At the DFT (PBEsol) level, a single Bi atom adsorbed at a close-packed step of Au(100) (remark: the same calculation in r2SCAN+rVV10 missed its lab check on metal adatoms) shows an E_ads(step foot) relative to the gas-phase atom (negative = exothermic) of -3.902 eV.